At the r²SCAN+U+rVV10 level, NaV<sub>2</sub>F<sub>7</sub> (sodium vanadium fluoride) (#74) shows a net magnetization of 0.4 Bohr magnetons per atom.
According to r²SCAN, NbMoBe<sub>4</sub>C<sub>4</sub> (niobium molybdenum beryllium carbide) (#194) has a calculated band gap of 0.0 eV.